Computed values

formula	space group	theory	remark	result
monoclinic LuSbI6	C2	LDA	-	hole conductivity effective mass (directional harmonic mean) 1.071 m0
tetragonal TlInAl2Po4	I422	PET-MAD-S 1.6 (machine-learned potential)	doubtful: the cell and its end members may not have kept one structure	ΔE_mix vs. I4/mcm TlAlPo2 and I4/mcm InAlPo2 2.608 meV/atom